DFT results

According to r2SCAN+rVV10, Fd-3m Si(110) on F-43m SiC(110) has a work per unit area to separate the interface into two free surfaces of 3.45 J m⁻², a shortest nearest-neighbour distance across the interface of 1.88 angstrom and a potential step due to the interface dipole of 0.140 eV.